formula; system; method; shortest Fe–O distance around Fe (×3) [Å]; longitudinal force constant ΦL(Fe–O) for the 3 O atoms nearest to Fe [eV/Å²]; d(Fe–O) for the 4th–6th nearest O atoms [Å]; k_stretch(Fe–O) for the 4th–6th nearest O [eV/Å²]
α-Ga2O3; iron substitutional on gallium, q = +2, spin state 2S = 3; HSE06; 1.81; 9.3; 1.94; 4.4